{"compound": "gaseous SeO", "system": "name: selenium monoxide", "method": "B2GP-PLYP-D3(BJ)//ωB97X-D3(BJ)", "adiabatic electron affinity (EA_a) [eV]": 1.31}
{"compound": "gaseous ZrCpCl2", "system": "name: dichloro(cyclopentadienyl)zirconium", "method": "r2SCAN-D4//ωB97X-D3(BJ)", "remark": "not checked against measurements; a ground state's spin is unsure", "adiabatic electron affinity (EA_a) [eV]": 0.98, "E(neutral) − E(anion) at the anion's equilibrium geometry [eV]": 1.21}